r2SCAN meta-GGA predicts that Li₂O₇Ta₂Y (I4/mmm, #139) has a magnetic moment per atom of 0.00 Bohr magnetons per atom.
r²SCAN+rVV10 gives InNaTe₄Zn₂ (I4̄, #82) a magnetic moment per atom of 0.00 Bohr magnetons per atom.